DFT results

| Crystal | Symmetry | Method | K0 [GPa] |
|---|---|---|---|
| CsRbRuCl4Br2 | I-4m2 | MACE-MPA-0 (machine-learned potential) | 8 |
| Li2SrAsH | Cmcm | r2SCAN | 39 |
| Hf2Ni2AlSb | I-42d | PBEsol | 141 |
| Au2SnSb | R3m | PBEsol | 89 |
| Cd2MgZn3S6 | Pm | PET-OMAD-S (machine-learned potential) | 66 |
| magnesium scandium selenide | P-42m | HSE06 | 28 |
| Cs3Ag3As2 | R-3m | r2SCAN | 21 |
| MgZrSe2 | P6_3/mmc | PBEsol | 90 |
| Zr2Pt2GeSi | R3m | PBE0 | 167 |
| Mg5Sn2 | Ibam | PET-OMat-S (machine-learned potential) | 42 |
| BaSr5N3H3 | P31m | PBEsol | 40 |
| Ru2RhCo3 | P3m1 | r2SCAN | 254 |